Computed values

compound & symmetry & case & method & remark & result \\
\hline
ε-GaTe & P-6m2, No. 187 & - & r2SCAN+rVV10 and r2SCAN & - & largest longitudinal component of the piezoelectric stress tensor in any direction 0.11 C m⁻²; maximum longitudinal piezoelectric strain coefficient 1.9 pC/N; maximum piezoelectric strain constant in shear 3.9 pC/N; magnitude of the hydrostatic piezoelectric coefficient d$_h$ 0.0 pC/N; longitudinal piezoelectric g constant maximised over direction 18.5 mV m/N; highest thickness coupling coefficient k_t² 0.2 % \\
T-La2CuO4 & I4/mmm & - & r2SCAN & - & percentage change in lattice constant a for a volume change of 1% 0.35; percentage change in lattice constant c for a volume change of 1% 0.31 \\
Li$_2$In$_2$SiS$_6$ & Cc, No. 9 & - & r2SCAN & - & closest Si–S contact distance 2.11 angstrom; closest In–S contact distance 2.47 angstrom; closest Li–S contact distance 2.51 angstrom \\
InAs$_3$O$_9$ & Cc, No. 9 & - & r2SCAN & signs depend on the cell's orientation & piezoelectric charge constant (d$_{11}$) -0.2 pC/N; piezoelectric charge constant (d$_{12}$) -0.6 pC/N; piezoelectric charge constant (d$_{13}$) -1.9 pC/N; piezoelectric charge constant (d$_{15}$) -1.9 pC/N; piezoelectric charge constant (d$_{24}$) 8.0 pC/N; piezoelectric charge constant (d$_{26}$) 0.6 pC/N \\
MgGeN$_2$ & Cm, No. 8 & T = 300 K & r2SCAN & - & ω at 50% κ$_{ph}$ accumulation 103 1/cm; ω at 90% κ$_{ph}$ accumulation 234 1/cm \\
Ta$_2$O$_5$ & C2, No. 5 & electron carriers & r2SCAN + SOC & - & thermopower S with 1e+18 carriers/cm³ at room temperature -589 uV/K; thermopower S with 1e+19 carriers/cm³ at room temperature -391 uV/K; thermopower S with 1e+20 carriers/cm³ at room temperature -203 uV/K; thermopower S with 1e+21 carriers/cm³ at room temperature -75 uV/K \\
NH4LiPO3F & P21/c & electrons & HSE06 + SOC & - & thermopower S with 1e+18 carriers/cm³ at room temperature -412 uV/K; thermopower S with 1e+19 carriers/cm³ at room temperature -220 uV/K; thermopower S with 1e+20 carriers/cm³ at room temperature -73 uV/K \\
CaSn$_4$Se$_5$ & Immm, No. 71 & electron carriers & r2SCAN + SOC & The undoped crystal's own electrons and holes change the coefficient by 10 μV/K or more up to 10¹⁸ per cm³ at 300 K, up to 10¹⁹ at 600 K and up to 10²⁰ at 900 K, and the second set's often at heavier doping and lower temperature too. Those values, of which some even have their sign reversed, hang on the gap, and on giving electrons and holes the same relaxation time. r2SCAN usually makes a gap too narrow. HSE06 gives these bands a gap of 0.23 eV & thermopower S with 1e+18 carriers/cm³ at room temperature -275 uV/K; thermopower S with 1e+19 carriers/cm³ at room temperature -205 uV/K; thermopower S with 1e+20 carriers/cm³ at room temperature -89 uV/K; thermopower S with 1e+21 carriers/cm³ at room temperature -35 uV/K \\